{"formula": "antifluorite Na2Se", "case": "(1 1 0) surface, 14.5 Å film", "xc": "HSE06@PBE", "E_vac − E_CBM [eV]": 2.41}
{"formula": "InBNP", "sg": "R3m", "case": "(11-20) surface, 6.8 Å film", "xc": "PBEsol", "E_vac − E_CBM [eV]": 4.29}
{"formula": "Bi2Br2ClI3", "case": "sheet", "xc": "LAK", "remark": "doubtful", "E_vac − E_CBM [eV]": 3.85}
{"formula": "InAl2N3", "sg": "P3m1", "case": "(11-20) surface, 4.9 Å film", "xc": "r2SCAN", "E_vac − E_CBM [eV]": 4.00}
{"formula": "SnPt2S6", "case": "As substituting for S (next to 1 Pt and 2 Sn) in a sheet, 1 in 18", "xc": "HSE03", "remark": "doubtful", "E_vac − E_CBM [eV]": 5.79}
{"formula": "SnBiSbTe4", "sg": "R3m", "case": "two-dimensional structure, 1 layer", "xc": "rev-vdW-DF2", "E_vac − E_CBM [eV]": 4.51}
{"formula": "RbAuS", "sg": "Cmcm", "case": "(1 0 0) surface, 6.6 Å film", "xc": "PBEsol+D3(BJ)", "E_vac − E_CBM [eV]": 2.42}
{"formula": "zinc-blende Si0.5Ge0.5", "case": "(1 1 0) surface, 7.9 Å film, hydrogen-capped", "xc": "PBEsol", "E_vac − E_CBM [eV]": 3.41}
{"formula": "NbWReS6", "case": "neutral S vacancy (next to 2 Nb and 1 W) in a sheet, 27-atom cell", "xc": "PBE", "E_vac − E_CBM [eV]": 4.53}
{"formula": "anatase TiO2", "case": "(1 1 0) surface, 9.3 Å film", "expt.": "TiO2 (anatase, I41/amd): electron affinity 3.9 eV", "xc": "HSE06", "E_vac − E_CBM [eV]": 3.91}
{"formula": "CuPt-ordered InP0.5As0.5", "sg": "R3m", "case": "(11-20) surface, 8.5 Å film", "xc": "PBE+D3", "E_vac − E_CBM [eV]": 3.94}
{"formula": "romarchite (SnO)", "case": "two-dimensional structure, 4 layers", "expt.": "SnO (P4/nmm): electron affinity 3.8 eV (printed film about 4 nm thick, UPS)", "xc": "PBE+rVV10L", "E_vac − E_CBM [eV]": 4.01}